Calculated properties

* β-Si3N4(0001) with 6.0 F and 6.0 NH per nm², ligand transfer F* + SiCl(CH3)3 → Cl* + SiF(CH3)3, which hands Cl to a top Si atom (originally bonded to 3 N and 1 F), 1.50 nm² cell: r²SCAN+rVV10 zero-point correction to the activation barrier (from the adsorbed state) 0.01 eV, zero-point correction to the transition-state energy (relative to the separated reactants) 0.04 eV, zero-point correction to the adsorption energy before reaction 0.03 eV, zero-point correction to the reaction energy (from the separated reactants to the separated products) -0.01 eV
* α-cristobalite SiO2(101) with 4.9 single silanols per nm², reaction O-Mg(C5H5)* + O3 → O-Mg(C5H5O3)* (oxidant's insertion; following O-H* + MgCp2 → O-Mg(C5H5)* + CpH; the grafted Mg is bonded to one O and one OH of the surface), 1.63 nm² cell: r²SCAN+rVV10 (remark: other bonds change too; the saddle covers only part of the step; the saddle may be that of another motion) zero-point correction to the activation barrier (from the start of the path) -0.03 eV, zero-point correction to the transition-state energy (relative to the separated reactants) 0.07 eV
* slab of Si(110) whose top-layer atoms are each capped with one H, etch step (*Si)(*SiH)SiF2 + HF(g) + HF(g) → (*SiH)SiF3 + *SiH + HF(g) (HF breaking the Si-Si back bond, with a second HF as the proton's relay; once the site has reacted with 1 HF), in-plane cell area of 1.25 nm²: r²SCAN+rVV10 (remark: the relay never takes the proton) zero-point correction to the activation barrier (from the adsorbed state) -0.12 eV, zero-point correction to the transition-state energy (relative to the separated reactants) 0.03 eV
* bare Cu2O(111), etch step CF4(g) → CF3 (near the surface, with no covalent bond to it) + F (on 1 Cu), with the surface's Cu-Cu and Cu-Cu formed (CF4 breaking its C-F bond), 1.24 nm² cell: r²SCAN+rVV10 (remark: the surface is metastable, as it has a lower form) zero-point correction to the activation barrier (from the adsorbed state) -0.09 eV, zero-point correction to the transition-state energy (relative to the separated reactants) -0.09 eV, zero-point correction to the adsorption energy before reaction 0 eV, zero-point correction to the reaction energy (from the separated reactants to the product) -0.06 eV